First-principles data

crystal, symmetry, theory, result
Eu2LuBe2Si4, #38, DFT (r2SCAN), calculated band gap 0.00 eV
PbCuO2, #74, DFT (r2SCAN), density 8.87 g/cm³; energy above competing phases 37 meV/atom; cohesive energy 4.07 eV/atom